DFT results

Calculations on cubic SrTiO3 ((001) plane strained biaxially by +2%) with GGA-PBE yield a D_calc of 4.840 g/cm³, a ⟨d_NN⟩ of 2.143 angstrom, a minimum first-shell coordination distance d_min of Sr of 2.799 angstrom, a maximum first-shell bond length around strontium of 2.843 angstrom and an out-of-plane strain ε_⊥ for the (001) orientation of -1.162 %. Experiment gives unstrained SrTiO3 (Pm-3m) a density of 5.123 g/cm³ (298 K).
With GGA-PBE, we obtain for Pb3HfZr2O9 [Cmmm] a D_calc of 8.547 g/cm³, a ⟨d_NN⟩ of 2.210 angstrom, a length of lattice vector a of 5.904 angstrom, a unit cell dimension b of 17.80 angstrom, a unit cell dimension c of 4.164 angstrom and a ⟨d⟩ from the Zr site to its 6 NNs of 2.094 angstrom.
With GGA-PBE, we obtain for Fe3Pb [Fm-3m] a D_calc of 10.72 g/cm³, a ⟨d_NN⟩ of 2.661 angstrom, a length of lattice vector a of 6.145 angstrom and a ⟨d⟩ from the Pb site to its 8 NNs of 2.661 angstrom.
Calculations on NaAg4I5 [C2/m] with GGA-PBE yield a D_calc of 5.998 g/cm³, a ⟨d_NN⟩ of 3.065 angstrom, a length of lattice vector a of 14.58 angstrom, a unit cell dimension b of 4.410 angstrom, a unit cell dimension c of 10.79 angstrom and a lattice parameter β (conventional cell) of 119.6 deg.
Calculations on Al6N5As [Cm] with r²SCAN yield a D_calc of 3.555 g/cm³, a ⟨d_NN⟩ of 1.927 angstrom, a length of lattice vector a of 17.05 angstrom, a unit cell dimension b of 3.240 angstrom, a unit cell dimension c of 5.189 angstrom and a lattice parameter β (conventional cell) of 90.45 deg.
With GGA-PBEsol, we obtain for Si2CGe [P3m1] (under 16 GPa pressure) a D_calc of 4.582 g/cm³, a ⟨d_NN⟩ of 2.023 angstrom, a minimum first-shell coordination distance d_min of C of 1.791 angstrom, a maximum first-shell bond length around carbon of 1.899 angstrom and a (V − V_0)/V_0 of -14.18 %.
Calculations on zinc-blende GaSb [F-43m] with GGA-PBE yield a D_calc of 5.323 g/cm³, a ⟨d_NN⟩ of 2.687 angstrom, a length of lattice vector a of 6.205 angstrom and a ⟨d⟩ from the Ga site to its 4 NNs of 2.687 angstrom. Experiment gives it a density of 5610 kg/m³ (zincblende, 298 K) and a = 6.096 Å (zincblende, 298 K).
Calculations on BiLaO3 [Pmm2] with PBE+D3(BJ) yield a D_calc of 7.219 g/cm³, a ⟨d_NN⟩ of 2.331 angstrom, a length of lattice vector a of 3.854 angstrom, a unit cell dimension b of 4.031 angstrom, a unit cell dimension c of 5.861 angstrom and a ⟨d⟩ from the La site to its 6 NNs of 2.416 angstrom.
With PBE+D3(BJ), we obtain for MoCrO6 [Pm] a D_calc of 3.392 g/cm³, a ⟨d_NN⟩ of 1.667 angstrom, a length of lattice vector a of 4.295 angstrom, a unit cell dimension b of 6.141 angstrom, a unit cell dimension c of 4.948 angstrom and a lattice parameter β (conventional cell) of 113.8 deg.
Calculations on CdZn2O3 [P3m1] with GGA-PBE yield a D_calc of 5.830 g/cm³, a ⟨d_NN⟩ of 2.024 angstrom, a length of lattice vector a of 3.368 angstrom, a unit cell dimension c of 8.444 angstrom and a ⟨d⟩ from the O site to its 4 NNs of 2.084 angstrom.
Calculations on MnPtAlSn [F-43m] with GGA-PBE yield a D_calc of 9.436 g/cm³, a ⟨d_NN⟩ of 2.828 angstrom, a length of lattice vector a of 6.531 angstrom and a ⟨d⟩ from the Pt site to its 8 NNs of 2.828 angstrom.
Calculations on carobbiite (KF) with GGA-PBEsol yield a D_calc of 2.578 g/cm³, a ⟨d_NN⟩ of 2.655 angstrom, a length of lattice vector a of 5.309 angstrom and a ⟨d⟩ from the K site to its 6 NNs of 2.655 angstrom. When it is measured, the density is 2.5 g/cm³ (given as relative density) and a = 5.347 Å (298 K).
With GGA-PBEsol, we obtain for AuNi3 [Pmmm] a D_calc of 12.78 g/cm³, a ⟨d_NN⟩ of 2.457 angstrom, a length of lattice vector a of 2.654 angstrom, a unit cell dimension b of 3.409 angstrom, a unit cell dimension c of 5.356 angstrom and a ⟨d⟩ from the Au site to its 12 NNs of 2.640 angstrom.
With GGA-PBEsol, we obtain for Fe3NiC [Pm-3m] a D_calc of 7.852 g/cm³, a ⟨d_NN⟩ of 2.000 angstrom, a length of lattice vector a of 3.693 angstrom and a ⟨d⟩ from the C site to its 6 NNs of 1.847 angstrom.
With rev-vdW-DF2, we obtain for NbPtSe4 [P21/m] a D_calc of 7.742 g/cm³, a ⟨d_NN⟩ of 2.542 angstrom, a length of lattice vector a of 8.450 angstrom, a unit cell dimension b of 3.597 angstrom, a unit cell dimension c of 8.581 angstrom and a lattice parameter β (conventional cell) of 96.68 deg.
With GGA-PBE, we obtain for PbCaSn2O6 [P4/mmm] a D_calc of 7.029 g/cm³, a ⟨d_NN⟩ of 2.207 angstrom, a length of lattice vector a of 4.093 angstrom, a unit cell dimension c of 8.189 angstrom and a ⟨d⟩ from the Pb site to its 12 NNs of 2.932 angstrom.